Simulation summary

1. SnSiO$_{4}$ in I$\bar{4}$, +1.5% biaxial strain in the (001) plane: GAM theoretical E$_{g}$ 3.2 eV
2. yttrium tantalum arsenide YTaAs in I4/mmm, +0.75% biaxial strain in the (001) plane: HSE volume 20 A^3/atom